Formula, Space group, Case, Functional, Remark, Result
GeIrMg, P-62m, -, r2SCAN, -, formation energy from the elements -0.49 eV per atom
HfSe3TeZr, P-3m1, -, rev-vdW-DF2, -, density of states within about 0.4 eV of the Fermi energy 0.245 states/eV per atom
AlCu2InTe4, I-42m, -, PBEsol, -, bulk modulus B_0 55 GPa
ClLaSe, Pnma, -, SevenNet-l3i5 (machine-learned potential), -, formation energy from the elements -2.23 eV per atom
ThCl4, I41/a, "(100) surface, 12.9 Å film", HISS, -, ionisation energy 9.78 eV
CoRh, P4/mmm, "(101)-oriented surface, slab thickness = 10.5 Å", PBEsol, -, density of states within about 0.2 eV of the Fermi energy 1.655 states/eV per atom; spin polarization near E_F -8.35 %; largest local magnetic moment (spin contribution) 1.796 μB
P5Tl, Pmc2_1, "point defect Si_P (site 4 of 8), 1 in every 20 substituted", r2SCAN, -, a 6.485 angstrom; lattice parameter b 7.093 angstrom; unit-cell edge length c 12.41 angstrom; average distance from the impurity site to the 2 nearest atoms 2.331 angstrom; volumetric strain based on volume per atom -0.172 %
AuTa3, P4/mmm, "(110)-oriented surface, slab thickness = 7.1 Å", HSE06, doubtful: it includes the strain energy of another functional's geometry, surface energy 2.34 J m⁻²
Rb3TaSe2Po2, Fmm2, "(110) surface, 8.5 Å film", r2SCAN, -, ionisation energy 4.94 eV
AgSr2, I4/mcm, "(101)-oriented surface, slab thickness = 15.8 Å", LDA, doubtful, density of states within about 0.2 eV of the Fermi energy 0.767 states/eV per atom
HfS2Se2Zr, -, "point defect Te_S (next to 2 Hf and 1 Zr) in a sheet, 1 in every 12 substituted", PBEsol, doubtful, ionisation energy 5.65 eV
Sc5Si2Te, Fmmm, "point defect P_Te, 1 in every 4 substituted", r2SCAN+SOC, -, density of states within about 0.4 eV of the Fermi energy 1.149 states/eV per atom
Zr2PtPdCu2In2, P-4m2, "neutral Zr-on-Pd antisite, 32-atom cell, from the pure elements", r2SCAN, -, ΔE_f 2.97 eV
W2Mo2P5As3, Cm, -, PBEsol, -, density of states within about 0.4 eV of the Fermi energy 0.217 states/eV per atom
Co2Ni7, P-31m, "(11-20)-oriented surface, slab thickness = 4.2 Å", LDA, -, net magnetization 0.93 Bohr magnetons per atom
CrPd4, I4/m, "(001)-oriented surface, slab thickness = 7.7 Å", PBEsol, not the ground state, work function φ 4.93 eV